Simulation summary

Formula	System	Theory	Remark	Ground-state Bader charge of W [e]	Bader atomic charge q(W) in the core-hole final state, hole charge counted [e]
clean W(110)	surface W atom (bonded to 10 W, and to N of the adsorbate; 0.1 Å above the adsorbate-free surface's top heavy atom; one of 2 alike) beside the adsorbed product of the step SiMe3* → SiMe2* + Me* (earlier: SiMe3(NMe2) dissociates at its bond to NMe2), surface concentration Γ = 0.88 nm⁻²	r2SCAN on r2SCAN+rVV10 geometries	the product may have lower forms	0.28	-0.29